Simulation summary

monoclinic Ba2 Fe1 H1 O9 V2 (space group P2₁/m, no. 11) was studied in HSE, where its largest magnitude of the magnetisation integrated over one Fe-centred atomic sphere equals 4.07 Bohr magnetons.

monoclinic Cl3 Mn1 (space group C2/c, no. 15) was studied in HSE, where its largest magnitude of the magnetisation integrated over one Mn-centred atomic sphere equals 3.70 Bohr magnetons.

Within HSE, triclinic K₂Co(SeO₄)₂·2H₂O (space group P-1, no. 2) is found to have a largest magnitude of the magnetisation integrated over one Co-centred atomic sphere of 2.65 Bohr magnetons.

tetragonal Br1 Cl3 Cu1 Fr2 (space group I4mm, no. 107) was studied in HSE, where its largest magnitude of the magnetisation integrated over one Cu-centred atomic sphere equals 0.69 Bohr magnetons.

Within HSE, tetragonal As2 Ba1 Ni1 Ru1 (space group I-4m2, no. 119) is found to have a largest magnitude of the magnetisation integrated over one Ni-centred atomic sphere of 0.52 Bohr magnetons and a largest magnitude of the magnetisation integrated over one Ru-centred atomic sphere of 0.19 Bohr magnetons.

Within HSE, monoclinic F6 Mn1 Tl1 V1 (space group C2, no. 5) is found to have a largest magnitude of the magnetisation integrated over one Mn-centred atomic sphere of 4.28 Bohr magnetons and a largest magnitude of the magnetisation integrated over one V-centred atomic sphere of 1.55 Bohr magnetons.

rhombohedral Co1 F6 Zr1 (space group R-3m, no. 166) was studied in HSE, where its largest magnitude of the magnetisation integrated over one Co-centred atomic sphere equals 2.67 Bohr magnetons.

Within HSE, La2CoRhO6 (space group P21/c) is found to have a largest magnitude of the magnetisation integrated over one Co-centred atomic sphere of 2.62 Bohr magnetons, a largest magnitude of the magnetisation integrated over one Rh-centred atomic sphere of 0.61 Bohr magnetons and a largest magnitude of the magnetisation integrated over one O-centred atomic sphere of 0.12 Bohr magnetons.